DFT results

[CdF₄]²⁻ dissolved in water (tetrahedral configuration, multiplicity 1) was studied in ωB97M-V/SMD//B3LYP-D4 with no outer waters, where its Wiberg bond order from Cd to F equals 0.16.